Calculated properties

We ran GGA-PBEsol on a neutral Se-site vacancy in GeMgSSe (space group R3m, #160) (28-atom cell, from the pure elements) (remark: doubtful: it includes the strain energy of another functional's geometry) and found that its defect formation enthalpy ΔH$_f$ is 2.4 eV.
When ordered W$_{0.875}$Mo$_{0.125}$ (space group P-4m2, #115) is calculated with r²SCAN, the cell volume per atom is 16 Å³ per atom.
When a neutral Ca interstitial in CaAgP (space group P-62m) (27-atom cell, from the pure elements) is calculated with BLYP (remark: doubtful: it includes the strain energy of another functional's geometry), the defect formation enthalpy ΔH$_f$ is 4.6 eV.
We ran vdW-DF-C09 on alpha-PtO2 (space group P-3m1) and found that its cell volume per atom is 11 Å³ per atom.
We ran PET-OMat-S (machine-learned potential) on C$_7$Ge (space group P-43m, #215) and found that its ΔE$_{mix}$ vs. Fd-3m C and Fd-3m Ge is 690.1 meV/atom.
When Cd$_4$S$_2$SeTe (space group Pmm2, #25) is calculated with r²SCAN, the maximum zone-centre vibrational frequency of the computational cell is 277.5 cm^-1 and the mixing energy relative to Cd$_4$Se$_3$Te and Cd$_4$S$_3$Te in the Pmm2 structure is 5.285 meV/atom.
When GeS$_3$SeSn (space group P1, #1) is calculated with PBE+D3(BJ) (remark: doubtful: it relaxed to a cell whose proportions differ from the given one's by over 8%), the cell volume per atom is 26 Å³ per atom.
When a (110)-oriented NiPtSi surface (space group F-43m, #216) (7.8 Å film) is calculated with GGA-PBE, the workfunction is 5.0 eV.
When a (10-11)-oriented As$_3$Sn$_4$ surface (space group R-3m, #166) (7.0 Å film) is calculated with GGA-PBEsol (remark: doubtful), the density of states N(E) averaged over approximately E$_F$ ± 0.2 eV is 0.283 states/eV per atom.
We ran SevenNet-0+D3(BJ) (machine-learned potential) on SSb$_2$Te$_2$ (space group R3m, #160) and found that its frequency of the lowest Γ-point optical mode (negative values denote imaginary frequencies) is 38.62 cm^-1.
We ran AM05 on C$_4$HfSi$_2$Zr (space group Cm, #8) (remark: doubtful: it includes the strain energy of another functional's geometry) and found that its formation enthalpy is 0.0 eV per atom.
When SnPtS2Te2 (space group Cm) is calculated with PBE0, the computed largest spacing between adjacent energy levels near the Fermi level is 0.565 eV and the computed occupied-unoccupied gap is 0.565 eV.
When a neutral In-site vacancy in Ba$_4$In$_2$S$_5$Te$_2$ (space group P4/mbm, #127) (26-atom cell, from the pure elements) is calculated with LAK (remark: doubtful: it includes the strain energy of another functional's geometry), the defect formation enthalpy ΔH$_f$ is 4.7 eV.
We ran GGA-PBE on N$_2$ScTi (space group Pmmn, #59) and found that its cell volume per atom is 10 Å³ per atom.
We ran GGA-PBEsol on a (10-10)-oriented AlC$_2$V surface (space group P6$_3$mc, #186) (14.2 Å film) and found that its mean NN distance is 1.916 Å, its separation of the film's two opposite outermost atomic planes is 12.92 Å and its shortest nearest-neighbor distance is 1.835 Å.
When CdMg$_2$O$_6$Zn$_3$ (space group Cm, #8) is calculated with SevenNet-l3i5 (machine-learned potential), the G$_{VRH}$ is 36.36 GPa, the E$_{VRH}$ is 98.82 GPa, the maximum zone-centre vibrational frequency of the computational cell is 555.0 cm^-1 and the mixing energy relative to MgZn$_2$O$_3$ and MgCd$_2$O$_3$ in the Cm structure is 15.12 meV/atom.
When F replacing O (next to 1 Mo) in ordered W$_{0.5}$Mo$_{0.5}$O$_3$ (space group P4mm, #99) (1 in 24) is calculated with GGA-PBE (remark: doubtful), the net spin magnetization integrated over the cell is 0.000 μ_B and the maximum site-projected spin moment is 0.000 μ_B.
We ran r²SCAN on ordered AlP$_{0.5}$Sb$_{0.5}$ (space group Pmm2, #25) and found that its computed largest spacing between adjacent energy levels near the Fermi level is 0.436 eV and its computed occupied-unoccupied gap is 0.436 eV.
When a 2D sheet of AuBr (space group P4$_2$/ncm, #138) (3 layers) is calculated with HSE06, the ionization potential is 6.0 eV.
When AuCuSn$_2$ (space group P-6m2, #187) is calculated with PET-OMat-S (machine-learned potential), the C$_{44}$ is 28.36 GPa.
When C$_3$Ge$_2$Sn$_3$ (space group Cmm2, #35) is calculated with GGA-PBE (remark: doubtful: it includes the strain energy of another functional's geometry), the mixing energy relative to Sn$_3$C$_5$ and Sn$_3$Ge$_5$ in the P-43m structure is -37.93 meV/atom.
We ran GGA-PBE on the (001) surface of EuTe (space group Fm-3m) (15.9 Å film) and found that its magnetization M is 3.5 μB per atom.
We ran HSE06@PBE on a (110)-oriented Cs$_2$F$_6$Si surface (space group Fm-3m, #225) (6.3 Å film) and found that its computed smallest valence-to-conduction band gap at the same k-point is 8.409 eV.
When a neutral Y-site vacancy (site 2 of 2) in NbO$_8$TaY$_2$ (space group C2, #5) (24-atom cell, from the pure elements) is calculated with SevenNet-l3i5 (machine-learned potential), the defect formation enthalpy ΔH$_f$ is 14.1 eV.
We ran PET-MAD-S 1.6 (machine-learned potential) on the (100) surface of YRu2Si2 (space group I4/mmm) (8.3 Å film) and found that its surface energy per unit area is 2.4 J/m².
We ran LDA (VWN) on a 2D sheet of PtS$_4$Sn (space group P2/m, #10) (1 layer) and found that its computed smallest valence-to-conduction band gap at the same k-point is 1.643 eV.
When Cu replacing Au in AlAuGa (space group R-3m, #166) (1 in 8) is calculated with PET-MAD-S 1.6 (machine-learned potential), the substitution energy E$_{sub}$ is 0.7 eV.
When a neutral N-site vacancy (site 3 of 3) in Al$_5$GaN$_6$ (space group P31m, #157) (36-atom cell) is calculated with r2SCAN+rVV10, the net spin magnetization integrated over the cell is 1 μ_B and the maximum site-projected spin moment is 0.201 μ_B.
We ran PET-OMAD-S (machine-learned potential) on S$_2$Sc$_2$Se (space group I-4m2, #119) (remark: doubtful: the cell is unstable against strain in DFT) and found that its C$_{11}$ is 99.75 GPa, its C$_{12}$ is 39.83 GPa, its C$_{13}$ is 46.21 GPa, its C$_{33}$ is 152.6 GPa and its C$_{44}$ is -45.11 GPa.
We ran r2SCAN+D4+SOC on a (010)-oriented Ba$_2$Si$_6$Sr surface (space group C2/m, #12) (4.0 Å film) (remark: doubtful) and found that its density of states N(E) averaged over approximately E$_F$ ± 0.2 eV is 0.476 states/eV per atom.
We ran GGA-PBEsol on W replacing Hf in CHfN$_2$Ti$_2$ (space group P3m1, #156) (1 in 4) and found that its substitution energy E$_{sub}$ is 2.5 eV.
When ordered Hf$_{0.5}$Ti$_{0.5}$O$_2$ (space group P4/nbm, #125) is calculated with GGA-PBE, the ε$_s$ is 33. Experiment gives Hf0.5Ti0.5O2 (phase not stated) a static permittivity of 34.6 (ceramic, furnace-cooled (low) form).